Simulation summary

Ca3Zn3Te2O12 (Ia-3d), Al_Zn, growth conditions most conducive to defect formation
functional: r2SCAN with HSE06 band edges
remark: further charges may be stable
formation energy with the Fermi level at midgap: -0.60 eV

scheelite-type BaMoO4 (I41/a), Y on Ba's site, in the growth that favours it most
functional: r2SCAN with HSE06 band edges
remark: further charges may be stable
formation energy with the Fermi level at midgap: -0.45 eV

R-Nb2O5 (C2/m), Pm on Nb's site, in the growth that favours it most
functional: r2SCAN with HSE06 band edges
remark: further charges may be stable
formation energy with the Fermi level at midgap: 3.97 eV

ordered BaZr0.5Ti0.5O3 (Fm-3m), Al_Zr, growth conditions most conducive to defect formation
functional: r2SCAN with HSE06 band edges
formation energy with the Fermi level at midgap: 0.79 eV

BiBO3 (P21/c), Eu_Bi, growth conditions most conducive to defect formation
functional: r2SCAN with HSE06 band edges
formation energy with the Fermi level at midgap: 0.61 eV

ZnO, Mn_Zn, growth conditions most conducive to defect formation
functional: r2SCAN with HSE06 band edges
formation energy with the Fermi level at midgap: -0.04 eV

cubic BaSnO3, La_Ba, growth conditions most conducive to defect formation
functional: r2SCAN with HSE06 band edges
remark: further charges may be stable; Its formation energy is below zero at every Fermi level, so either the crystal takes up this defect in bulk, or a competing phase that would limit it isn't listed
formation energy with the Fermi level at midgap: -1.37 eV

Bi7Nb3O18 (P1), Nb on Bi's site, site 1a at 0.62 0.8 0.62, in the growth that favours it most
functional: r2SCAN with HSE06 band edges
remark: further charges may be stable
formation energy with the Fermi level at midgap: 0.14 eV

ordered Zr0.75Ti0.25O2 (I-42m), Nb_Zr, Wyckoff position 4d (0, 0.5, 0.25), growth conditions most favorable for the defect
functional: r2SCAN with HSE06 band edges
remark: further charges may be stable
formation energy with the Fermi level at midgap: -0.93 eV

MoS2 (P63/mmc), Ta_Mo, growth conditions most conducive to defect formation
functional: r2SCAN+rVV10 with HSE06 band edges
remark: further charges may be stable; The perfect crystal gains by a distortion that a defect or a carrier set off in another calculation, so it is probably unstable at 0 K, and these numbers are for the undistorted form
formation energy with the Fermi level at midgap: -0.13 eV

Ba6SnNb4O18 (R-3m), La_Ba, 6c site at fractional coordinates (0, 0, 0.09), growth optimized for forming this defect
functional: r2SCAN with HSE06 band edges
remark: further charges may be stable
formation energy with the Fermi level at midgap: -0.53 eV

ordered Hf0.75Zr0.25O2 (P1), Nb_Hf, Wyckoff site 1a, (x, y, z) = (0, 0.5, 0.44), atomic chemical potentials minimizing the defect formation energy
functional: r2SCAN with HSE06 band edges
formation energy with the Fermi level at midgap: -0.55 eV

TiSnO3 (P21/m), Nb_Ti, growth conditions most conducive to defect formation
functional: r2SCAN+rVV10 with HSE06 band edges
formation energy with the Fermi level at midgap: 0.41 eV

Ba2InNbO6 (Fm-3m), W_Nb, growth conditions most conducive to defect formation
functional: r2SCAN with HSE06 band edges
formation energy with the Fermi level at midgap: -0.84 eV

Ba4O3 (P-43m), N_O, growth conditions most conducive to defect formation
functional: r2SCAN+rVV10 with HSE06 band edges
formation energy with the Fermi level at midgap: 0.32 eV

Sc6WO12 (R-3), Sc_W, growth conditions most conducive to defect formation
functional: r2SCAN with HSE06 band edges
formation energy with the Fermi level at midgap: 1.84 eV